{"compound": "dehydrated amorphous SiO2 surface exposing strained silicon atoms and bearing 1.4 free OH groups per square nanometer", "system": "C atom (in C4H10Al; bonded to 3 H and C; one of 2 alike) of reacted AlEt3 (split into C4H10Al (on O) and C2H5 (on Si)), surface coverage 0.69 nm⁻²", "method": "PBEsol ΔSCF on r2SCAN+rVV10 geometries", "remark": "not checked against measurements; one small patch, and a learned potential made the glass; the surface is metastable, as it has a lower form; other products may be lower", "C 1s XPS chemical shift vs. C bonded to 3 H and one C in gaseous triethylaluminium [eV]": -0.29}